Calculated properties

Compound  Symmetry  Case  Theory  Remark  Pair binding energy (positive when binding is favorable) [eV]
Ru  P6_3/mmc  interstitial N paired with Si substituting for Ru, supercell: 96 sites, separation: 1.70 Å, shared host neighbors: none, Ru neighbors of N: 4  r2SCAN meta-GGA  not checked against measurements; the interaction reaches far, so further shells and periodic images may matter  0.453